First-principles data

Q: What does HSE06 give for the (110) facet of elpasolite Cs2AgSbCl6 (top layer a half layer of Cl, then Cs2AgSbCl2, from the bulk band edges)?
A: The electron affinity is 3.97 eV.

Task: estimate the r2SCAN+rVV10 result for the (10-10) facet of wurtzite CdS [P63mc, hexagonal] (top layer CdS, then CdS).
Answer: γ_surf 0.54 J m⁻²

Task: estimate the r2SCAN with HSE06 band edges result for N on S's site in Mg3ZnS4 [P-43m].
Answer: zero-phonon line (ZPL) for electron capture at q = 0 2.96 eV, relaxation energy E_rel (electron capture, initial charge 0) 0.78 eV, avg. phonon energy (e⁻ capture at q = 0) 41 meV, lower bound on the HR factor for electron capture at charge 0 19.3, classical nonradiative multiphonon (NMP) barrier for electron capture in charge state 0 1.51 eV and E_em (radiative e⁻ capture, initial charge 0) 2.18 eV

Q: What does r2SCAN give for the (001) facet of BiCuPtS3 (bismuth copper platinum sulfide) [P212121, orthorhombic] (top layer Cu, then 2 S, from the bulk band edges)?
A: The electron affinity is 4.36 eV.

Task: estimate the r2SCAN+rVV10 result for the (100) facet of C9H6CoN6O2 [C2/m, monoclinic] (top layer N, then N).
Answer: work of cleavage 22.6 meV/Å^2 and direction-averaged surface stress (tensile positive) 0.0 N/m

Task: estimate the r2SCAN with HSE06 band edges result for O vacancy in Zn2OS [I-42d] (in the growth that favours it most) (remark: further charges may be stable).
Answer: defect formation energy ΔH_D,q (q = +2, E_F = E_V) -1.61 eV, defect formation energy ΔH_D,q (q = +1, E_F = E_V) 0.13 eV and defect formation energy ΔH_D,q (q = 0, E_F = E_V) 1.16 eV

Task: estimate the r2SCAN result for the (110) facet of Cu2GaAlSe2S2 [C2, monoclinic] (top layer Se, then Al and, on the other side, top layer Cu, then S, Cu, Se and Ga).
Answer: γ_avg 0.57 J m⁻² and isotropic part of the mean tensile surface stress -0.2 N/m

Task: estimate the r2SCAN+rVV10 result for the (111) facet of antiperovskite La3InN [Pm-3m, cubic] (top layer a half layer of N, then La3In).
Answer: direction-averaged surface stress (tensile positive) 0.6 N/m

Q: What does HSE06 give for the (112) facet of AgAuCl4 (silver gold chloride) [C2/c, monoclinic] (top layer Cl, then Cl, from the bulk band edges)?
A: The electron affinity is 5.95 eV.

Task: estimate the HSE06 result for the complex formed by a C substitutional and an In substitutional (C_Si–In_Si) in diamond cubic Si [Fd-3m, cubic].
Answer: complex binding energy (> 0 is attractive) for Fermi level at the valence band maximum 0.66 eV, complex binding energy (> 0 is attractive) for Fermi level in the middle of the gap 0.69 eV, complex binding energy (> 0 is attractive) for Fermi level at the conduction band minimum 0.69 eV and complex binding energy (> 0 is attractive) for neutral defects 0.66 eV

Task: estimate the r2SCAN result for ordered Zr0.75Ti0.25N [R-3m, rhombohedral].
Answer: formation energy per atom -1.90 eV per atom

Task: estimate the r2SCAN with HSE06 band edges result for Sb incorporated on the Si sublattice (Sb_Si) in Os2Si3 (osmium silicide) [Pbcn, orthorhombic] (site 8d at 0.13 0.4 0.4, in the growth that favours it most).
Answer: midgap formation energy 1.11 eV

Q: What does r2SCAN give for the (110) facet of L12 LaPd3 (top layer LaPd, then 2 Pd and, on the other side, top layer 2 Pd, then LaPd)?
A: The γ_avg is 1.43 J m⁻² and the isotropic part of the mean tensile surface stress is 0.8 N/m.

Task: estimate the r2SCAN+rVV10 with HSE06 band edges result for N incorporated on the Te sublattice (N_Te) in antifluorite K2Te.
Answer: (2+/0) transition level above the valence band 0.81 eV, (2+/0) transition level below the conduction band 2.19 eV, acceptor ionization energy (0/1-) 2.81 eV and (0/1-) acceptor level below the conduction band 0.18 eV

Q: What does r2SCAN with HSE06 band edges give for a Ta-on-Li antisite (Ta_Li) in lithiowodginite (LiTa3O8) (remark: further charges may be stable)?
A: The number of unpaired spins in charge state +4 is 0.00, the number of unpaired spins in charge state +3 is 1 and the number of unpaired spins in charge state +2 is 0.00.

Q: What does r2SCAN give for the (001) facet of BaSc4Si5O17 [P21/m, monoclinic] (top layer 2 O, then Ba (out of BaO2), 2 O, 2 Si, Sc2O2, 2 O, 2 O (out of BaO2) and Si, from the bulk band edges)?
A: The electron affinity is 2.42 eV.